crystal; case; method; remark; result
cleavage of the Si–O bond by aqueous OH⁻ in the Si(OH)2F-OSi(OH)3 cluster model of SiO2; 2 extra explicit H2O, [etchant] = 1 M, associative pathway; LC-ωPBE-D3(BJ)/SMD//B3LYP-D4; this method missed its lab check; "Gibbs energy of the reactant complex relative to the separated reactants (25 °C) -40.6 kJ/mol; Gibbs energy of the first transition state relative to the separated reactants (Si-O forms and H transfer, 25 °C) -7.7 kJ/mol; Gibbs energy of the intermediate relative to the separated reactants (adduct, 25 °C) -48.0 kJ/mol; Gibbs energy of the second transition state relative to the separated reactants (Si-O breaks, 25 °C) -3.9 kJ/mol; Gibbs energy of the product complex relative to the separated reactants (25 °C) -27.7 kJ/mol"
splitting of Ge(GeH3)(SiH3)(OH)-GeH3 (a cluster standing in for SiGe) at its Ge-Ge bond by HF in water; 3 extra explicit H2O, [etchant] = 1 M, direct route, no adduct; ωB97M-V/SMD//B3LYP-D4; this method missed its lab check; "Gibbs energy of the reactant complex relative to the separated reactants (25 °C) 18.0 kJ/mol; Gibbs energy of the transition state relative to the separated reactants (Ge-F forms, Ge-Ge breaks and 2 H transfers, 25 °C) 131.5 kJ/mol; Gibbs energy of the product complex relative to the separated reactants (25 °C) 4.0 kJ/mol"